Compound, Space group, System, Theory, Remark, Result
In₄GaP₂As₃, "Imm2, No. 44", +1% biaxial strain in the (001) plane, GGA-PBEsol, -, "energy relative to the unstrained cell 1.343 meV/atom; mean in-plane stress, positive in tension 0.822 GPa"
Cs5F4Cl, C2/m, +1.12% shear strain between [100] and [010], r2SCAN+D3(BJ)-ATM, -, energy relative to the unstrained cell 0.183 meV/atom; shear stress 0.177 GPa
V₂CaO₆, "C2/m, No. 12", +0.5% uniaxial strain along [001], rev-vdW-DF2, -, "energy relative to the unstrained cell 0.069 meV/atom; uniaxial stress, positive in tension 0.321 GPa"
ScHgRbF₆, "P312, No. 149", "+2.4% uniaxial strain along [11-20], other dimensions held", PET-OMat-S+D3(BJ) (machine-learned potential), -, "energy relative to the unstrained cell 2.036 meV/atom; uniaxial stress, positive in tension 1.410 GPa"
ZnHgCd₂Te₄, "P3m1, No. 156", +6.75% shear strain between [0001] and [11-20], LDA, -, energy relative to the unstrained cell 6.166 meV/atom; shear stress 0.908 GPa
Rh₂WMg, "P4/mmm, No. 123", +1.5% biaxial strain in the (100) plane, HSE, doubtful, energy relative to the unstrained cell 7.829 meV/atom
Mg3ZnO4, R-3m, -0.8% uniaxial strain along [1-100], r²SCAN, -, "energy relative to the unstrained cell 0.619 meV/atom; uniaxial stress, positive in tension -2.460 GPa"
Hf₂Ge, "I4/mcm, No. 140", -1% biaxial strain in the (001) plane, PET-OMat-S (machine-learned potential), -, "energy relative to the unstrained cell 3.487 meV/atom; mean in-plane stress, positive in tension -2.835 GPa"
HgCd₂MgSe₄, "I4̄2m, No. 121", +1.2% biaxial strain in the (001) plane, OFR2, -, "energy relative to the unstrained cell 0.899 meV/atom; mean in-plane stress, positive in tension 0.464 GPa"
AlFeGe, "P4/nmm, No. 129", +6.75% shear strain between [110] and [001], PET-OMat-S (machine-learned potential), -, energy relative to the unstrained cell 12.24 meV/atom; shear stress 4.091 GPa
In2Al2N3P, Cm, "+1.5% uniaxial strain along [001], other dimensions held", r2SCAN+D3(BJ)-ATM, -, "energy relative to the unstrained cell 2.336 meV/atom; uniaxial stress, positive in tension 3.286 GPa"
GeSi3, P3m1, "+2.4% biaxial strain in the (0001) plane, other dimensions held", mBEEF, "doubtful: the cells may differ in a second way, such as a distortion that only some of them made, so their differences needn't come from the stated change", "energy relative to the unstrained cell 16.04 meV/atom; mean in-plane stress, positive in tension 4.643 GPa"
hexagonal Al₄SiC₄, -, +1.5% biaxial strain in the (0001) plane, PET-OMAD-S (machine-learned potential), -, "energy relative to the unstrained cell 6.870 meV/atom; mean in-plane stress, positive in tension 6.364 GPa"
R-Nb₂O₅, -, +1% uniaxial strain along [010], GGA-PBEsol, -, "energy relative to the unstrained cell 0.906 meV/atom; uniaxial stress, positive in tension 2.150 GPa"
ilmenite CdSnO3, R-3, +2.4% biaxial strain in the (10-10) plane, GGA-PBEsol, -, "energy relative to the unstrained cell 9.003 meV/atom; mean in-plane stress, positive in tension 4.511 GPa"
defect zinc-blende Si₃P₄, -, +0.75% biaxial strain in the (110) plane, GGA-PBEsol, -, "energy relative to the unstrained cell 1.109 meV/atom; mean in-plane stress, positive in tension 1.315 GPa"